DFT results

Formula  Symmetry  System  Method  Remark  Result
Si(100)-2×1 surface saturated with H–Si–Si–OH dimers, all oriented the same way within a row  -  Ti atom (in C4H12O4Ti; bonded to 4 O, and to O of the surface) of reacted Ti(OMe)4 (turned into C4H13O5Ti (with OH from the slab, on Si)), coverage 0.85 per nm²  r2SCAN on r2SCAN+rVV10 geometries  the surface is metastable, as it has a lower form; other products may be lower  Bader charge of Ti (ground state) 2.26 e
polar orthorhombic hafnia  Pca2_1  nearest-neighbor O(i)–Ti(Hf) pair, charge -1, spin 1/2, about C1 symmetry, nucleus: O with 1 Ti at 1.92 Å, 1 O at 2.02 Å and 2 Hf at 2.08 to 2.39 Å, part of the defect, 2.02 Å from the atom with the most spin  r2SCAN on HSE06 geometries  this charge is never the stable one; the electron may be partly the host's own  quadrupole coupling eQVzz/h of ¹⁷O -5.34 MHz; net spin on the atom (in its Voronoi cell) 0.375 electrons
anatase titania  -  nearest-neighbor N(O)–N(O) pair, charge +1, spin 1/2, about Cs symmetry, nucleus: Ti with 4 O at 1.88 to 1.93 Å and 2 N at 1.93 to 2.09 Å, 2.09 Å from the atom with the most spin  r2SCAN on HSE06 geometries  this charge is never the stable one  net spin on the atom (in its Voronoi cell) 0.035 electrons
aluminum nitride  -  nearest-neighbor V(N)–Ga(Al) pair, charge 0, spin 1/2, about C1 symmetry, nucleus: Al with 3 N at 1.87 to 1.90 Å, 3.13 Å from the atom with the most spin  HSE06  the isotropic part lacks core polarization  isotropic ²⁷Al hyperfine coupling a 132 MHz; axial ²⁷Al hyperfine coupling b (A∥ = a + 2b) 12.1 MHz
free-standing SnO2(110) thin film (rutile, P42/mnm, 2 cation layers)  -  bare  PBEsol on r2SCAN+rVV10 geometries  not checked against measurements  surface energy (mean of both faces) 1.02 J/m²; energy relative to the bulk rutile (P42/mnm) phase 685.8 meV per cation; magnitude of the difference between its faces' vacuum levels 0.00 eV
C_O point defect close to the interface of amorphous Al2O3 on amorphous InGaZnO4  -  6.3 Å into the amorphous InGaZnO4 from interface 2  TASK  one site in one model; the glass itself may hold the carrier; includes a wider rearrangement of the stack; a lower state of another sort isn't counted; an unsure charge correction; the same calculation in HSE06 missed its lab check  transition level above valence band of amorphous InGaZnO4 (+6/+4) 2.39 eV
elementary step C2H4* → 2 CH2* on HfSi(210) with Si termination (indexed with b < c < a)  -  -  harmonic transition-state theory on r2SCAN+rVV10//rev-vdW-DF2  the same calculation in rev-vdW-DF2 missed its lab check on barriers  log10 of the forward rate constant in s⁻¹ (200 °C) -0.8; log10 of the forward rate constant in s⁻¹ (300 °C) 1.4; log10 of the forward rate constant in s⁻¹ (400 °C) 2.9; log10 of the backward rate constant in s⁻¹ (300 °C, per site at unit coverages) -3.3; log10 of the reaction probability per collision from the gas (300 °C) -6.7
clean MgO(100)  -  ordered monolayer of the amine C8H19N (R-NH2 → RNH2*, R = octyl), 3.25 molecules per nm², 2 per cell  optB88-vdW on rev-vdW-DF2 geometries  not checked against measurements  reaction energy per molecule (from the uncoated surface and the gas, negative if favourable) -1.51 eV
zinc-blende BN  -  Zn on B's site, net spin 2 μB at charge +1 and 1 μB at charge 0  HISS  -  mass-weighted displacement ΔQ between the charge states (+1/0) 0.63 amu^½ Å; largest displacement of an atom between the charge states (+1/0) 0.05 Å
amorphous In-Ga-Zn oxide (In:Ga:Zn = 2:1:3)  -  O atom (bonded to 1 Ga and 3 Zn; 3.93 Å from the defect) at interstitial H (charge +1; as a hydroxyl; nearest metals Zn at 2.6 Å, Ga at 2.8 Å, In at 2.8 Å, In at 2.8 Å and Ga at 2.9 Å)  HSE06 on r2SCAN geometries  such values missed their lab check; a learned potential made the glass; includes a lasting rearrangement of the glass  quadrupole coupling C_Q of ¹⁷O 2.56 MHz
wurtzite GaN with 16.7% Ca and 16.7% Si on the cation sublattice  -  (0001) film at 0% biaxial strain, one quasi-random Ga32Ca8Si8N48 cell  PBEsol  not checked against measurements  longitudinal sound speed along c at open circuit 7.42 km/s
C on O's site with added H near the interface of amorphous Al2O3 on β-Ga2O3(-201)  -  0.8 Å into the β-Ga2O3 from interface 1  r2SCAN  one site in one model; the passivant doesn't stay bonded at the defect; the defect moves or rebonds away from this site; this method missed its lab check  O-H bond length (charge state +7) 0.970 Å; harmonic O-H stretch wavenumber (charge state +7) 3660 cm-1; anharmonic O-H stretch wavenumber (charge state +7) 3467 cm-1; harmonic O-D stretch wavenumber (charge state +7) 2665 cm-1; anharmonic O-D stretch wavenumber (charge state +7) 2562 cm-1
O vacancy near the interface of HfO2/SiO2 on Si(001) (model 2)  -  1.1 Å into the amorphous HfO2 from interface 3, the second interface of SiO2 with HfO2, at a site bonded to 2 Hf + 1 Si  r2SCAN  one site in one model; includes a wider rearrangement of the stack; not converged with the cell's size; a lower structure may be missing; the same calculation in HSE06 missed its lab check  transition level above valence band of Si (+2/0) 0.38 eV
bixbyite In2O3  Ia-3  Os on In's site, charge +3, spin 1, on the In site with 6 O at a mean 2.19 Å, about C2 symmetry, nucleus: O with 1 Os at 1.87 Å and 3 In at 2.34 to 2.43 Å, 1.87 Å from the atom with the most spin, mean of 2 alike  r2SCAN on HSE06 geometries  -  quadrupole coupling eQVzz/h of ¹⁷O 3.79 MHz; net spin on the atom (in its Voronoi cell) 0.144 electrons
inward hopping of O at the Si termination of Mo3Si(110)  -  the most weakly bound atom of an adsorbed layer of 4.4 O atoms/nm² (3 per cell), with the others left on the surface, from its most stable site up to 2.15 Å deep to that 2.15 to 4.3 Å deep  RPBE on rescaled rev-vdW-DF2 geometries  not checked against measurements; a host atom moved far off its site; not the effective barrier, as the route passes a lower minimum that would trap the atom  energy of the saddle point relative to the starting site (without zero-point energy) 1.98 eV
niobium monocarbide  Fm-3m  Ga impurity, rich limits set by the pure elements or spontaneous vacancies, ignoring other compounds  r2SCAN  not checked against measurements; this route is in doubt  equilibrium activation energy of diffusion as an interstitial, from its most stable site (Nb-rich) 7.44 eV; equilibrium activation energy of diffusion as an interstitial, from its most stable site (C-rich) 7.51 eV